Calculated properties

We ran DFT (r2SCAN) on a Ga atom (bonded to 5 O; 3.18 Å from the defect) at an O vacancy (charge +2; the missing O was bonded to 2 In and 1 Ga; nearest metals In at 2.2 Å, In at 2.2 Å, Ga at 2.9 Å, In at 3.1 Å and Ga at 3.2 Å) in amorphous oxide of In and Ga in the atomic ratio 2:1 (remark: not checked against measurements; a learned potential made the glass; without the cell's charged background, about 0.2 eV higher per unit of positive charge; with the core hole its sign may differ) and found that its Ga 1s binding energy shift without final-state effects, relative to the Ga average in the defect-free film is 0.35 eV and its initial-state Ga 1s core-level shift (CLS) from the same atom's binding energy in the pristine structure is 0.08 eV.
When the Al-Al pair (Al_{Ge}–Al_{Ge}) in rutile GeO2 (P42/mnm) (charge 0, spin 1, about Cs symmetry, nucleus: Al with 6 O at 1.82 to 1.98 Å, part of the defect, 1.98 Å from the atom with the most spin) is calculated with hybrid DFT (HSE06) (remark: the isotropic part lacks core polarization), the ²⁷Al isotropic hyperfine coupling constant is -14.4 MHz and the ²⁷Al anisotropic hyperfine constant b (A∥ = a + 2b) is -0.48 MHz.